(010) CoAuInBi surface (space group Pmn21, orthorhombic), film thickness 14.2 Å
functional: PBEsol
D(E) averaged from about 0.2 eV below to about 0.2 eV above E_F: 0.777 states/eV per atom
spin polarisation near the Fermi level: -11.98 %
largest atomic spin magnetic moment: 0.789 Bohr magnetons

(110) AuAlGa surface (space group F-43m, cubic), film thickness 8.5 Å
functional: r2SCAN+D3(BJ)
D(E) averaged from about 0.2 eV below to about 0.2 eV above E_F: 0.433 states/eV per atom

(001) MnP-type ZrTe surface (space group Pnma, orthorhombic), film thickness 3.5 Å
functional: PBE
D(E) averaged from about 0.2 eV below to about 0.2 eV above E_F: 1.559 states/eV per atom

ordered PtS0.5Te0.5 (space group R3m, rhombohedral), two-dimensional crystal, layer count 1
functional: LDA
D(E) averaged from about 0.2 eV below to about 0.2 eV above E_F: 0.545 states/eV per atom

NiAg3 (space group Pm-3m), (111) surface, 9.0 Å film
functional: r2SCAN
remark: doubtful
D(E) averaged from about 0.2 eV below to about 0.2 eV above E_F: 0.479 states/eV per atom

(100) ZrCuSi2 surface (space group P4/nmm, tetragonal), film thickness 5.5 Å
functional: PBEsol
D(E) averaged from about 0.2 eV below to about 0.2 eV above E_F: 0.543 states/eV per atom

TaMo (space group Cmmm, orthorhombic)
functional: PBEsol
D(E) averaged from about 0.2 eV below to about 0.2 eV above E_F: 0.721 states/eV per atom
average Fermi velocity: 6.498 10⁵ m/s

CdCuGe (space group Ima2), (010) surface, 12.7 Å film
functional: PBEsol
D(E) averaged from about 0.2 eV below to about 0.2 eV above E_F: 0.422 states/eV per atom

(100) CuBiOTe surface (space group P4/nmm, tetragonal), film thickness 4.0 Å
functional: PBEsol
remark: doubtful
D(E) averaged from about 0.2 eV below to about 0.2 eV above E_F: 0.128 states/eV per atom

(010) Hf2CN surface (space group Pmmn, orthorhombic), film thickness 9.2 Å
functional: PBEsol
D(E) averaged from about 0.2 eV below to about 0.2 eV above E_F: 0.148 states/eV per atom

(110) PdNiGe2 surface (space group Pmm2, orthorhombic), film thickness 4.8 Å
functional: LDA
remark: doubtful
D(E) averaged from about 0.2 eV below to about 0.2 eV above E_F: 0.314 states/eV per atom

ordered InAs0.5Sb0.5 (space group R-3m, rhombohedral)
functional: LDA
D(E) averaged from about 0.2 eV below to about 0.2 eV above E_F: 0.557 states/eV per atom
average Fermi velocity: 8.050 10⁵ m/s

(10-10) YTaC2 surface (space group R-3m, rhombohedral), film thickness 3.8 Å
functional: r2SCAN
D(E) averaged from about 0.2 eV below to about 0.2 eV above E_F: 0.669 states/eV per atom

(11-20) LiIr surface (space group P-6m2, hexagonal), film thickness 7.9 Å
functional: PBEsol
D(E) averaged from about 0.2 eV below to about 0.2 eV above E_F: 0.794 states/eV per atom

(11-20) WCr2P3 surface (space group P-6m2, hexagonal), film thickness 6.2 Å
functional: r2SCAN
remark: doubtful
D(E) averaged from about 0.2 eV below to about 0.2 eV above E_F: 0.909 states/eV per atom

VFe, (110)-oriented film, ca. 10 Å thick, outermost vanadium exchanged for cobalt
functional: PBEsol
remark: doubtful
D(E) averaged from about 0.2 eV below to about 0.2 eV above E_F: 1.175 states/eV per atom
spin polarisation near the Fermi level: -16.47 %
largest atomic spin magnetic moment: 2.523 Bohr magnetons

(10-10) HfSi surface (space group P63/mmc, hexagonal), film thickness 12.8 Å
functional: PW91
remark: doubtful
D(E) averaged from about 0.2 eV below to about 0.2 eV above E_F: 0.274 states/eV per atom

(001) orthorhombic Mo2C surface, film thickness 7.8 Å
functional: LDA
D(E) averaged from about 0.2 eV below to about 0.2 eV above E_F: 0.774 states/eV per atom

(010) ordered PtGe0.5Si0.5 surface (space group Pmc21, orthorhombic), film thickness 12.1 Å
functional: PBE
D(E) averaged from about 0.2 eV below to about 0.2 eV above E_F: 0.450 states/eV per atom

TiNbO4 (space group Cmmm, orthorhombic)
functional: PBE
D(E) averaged from about 0.2 eV below to about 0.2 eV above E_F: 0.607 states/eV per atom

CoNiGeSi (space group Pmc21), (010) surface, 11.6 Å film
functional: PBEsol
D(E) averaged from about 0.2 eV below to about 0.2 eV above E_F: 0.363 states/eV per atom

Sn4C3Ge (space group R3m, rhombohedral)
functional: PBE
D(E) averaged from about 0.2 eV below to about 0.2 eV above E_F: 0.197 states/eV per atom

(110) In surface (space group Im-3m, cubic), film thickness 10.8 Å
functional: PBE
D(E) averaged from about 0.2 eV below to about 0.2 eV above E_F: 0.531 states/eV per atom

alpha-ZrSi (space group Pnma), (001) surface, 7.9 Å film
functional: WC
D(E) averaged from about 0.2 eV below to about 0.2 eV above E_F: 0.904 states/eV per atom

NbWSi4, (010)-oriented film, thickness ≈ 12 Å, indexed as {001} in the underlying tetragonal cell
functional: r2SCAN
D(E) averaged from about 0.2 eV below to about 0.2 eV above E_F: 0.375 states/eV per atom

AgCuSn, (001)-oriented film, ca. 13 Å thick, outermost tin exchanged for gold
functional: PBEsol
D(E) averaged from about 0.2 eV below to about 0.2 eV above E_F: 0.397 states/eV per atom

(111) LiCd surface (space group Fd-3m, cubic), film thickness 11.2 Å
functional: PBE+D3(BJ)
D(E) averaged from about 0.2 eV below to about 0.2 eV above E_F: 0.334 states/eV per atom

Ru (space group Fm-3m), (110) surface, 8.1 Å film
functional: PBE
D(E) averaged from about 0.2 eV below to about 0.2 eV above E_F: 1.258 states/eV per atom

(100) BaIn2SiGe surface (space group I4mm, tetragonal), film thickness 4.6 Å
functional: r2SCAN
remark: doubtful
D(E) averaged from about 0.2 eV below to about 0.2 eV above E_F: 0.266 states/eV per atom

CrCo, (110)-oriented film, ~9 Å thick ({100} of the parent cubic lattice), outermost Cr replaced by Nb
functional: PBEsol
D(E) averaged from about 0.2 eV below to about 0.2 eV above E_F: 1.312 states/eV per atom
spin polarisation near the Fermi level: 4.85 %
largest atomic spin magnetic moment: 0.346 Bohr magnetons

(110) MnFeNi2 surface (space group Pmmm, orthorhombic), film thickness 4.2 Å
functional: PBE
D(E) averaged from about 0.2 eV below to about 0.2 eV above E_F: 0.925 states/eV per atom
spin polarisation near the Fermi level: -63.10 %
largest atomic spin magnetic moment: 3.739 Bohr magnetons

ZrVSi2 (space group Pmn21), (100) surface, 5.5 Å film
functional: LDA
D(E) averaged from about 0.2 eV below to about 0.2 eV above E_F: 0.859 states/eV per atom